First-principles data

InGaZnO4 in the amorphous state, O atom (bonded to 1 In and 2 Ga; to 2 In and 2 Ga without the defect; 2.78 Å from the defect) at interstitial H (charge -1; as a hydroxyl; nearest metals Zn at 2.3 Å, Ga at 2.4 Å, Zn at 2.6 Å, Ga at 2.7 Å and Zn at 2.7 Å) | HSE06 on r2SCAN geometries (remark: such values missed their lab check; a learned potential made the glass; the structure isn't a minimum in HSE06; it may ionize in a larger cell; metals trap two of the electrons, and in HSE06 such forms are almost never as stable as charge +1; includes a lasting rearrangement of the glass) | quadrupole coupling C_Q of ¹⁷O 4.20 MHz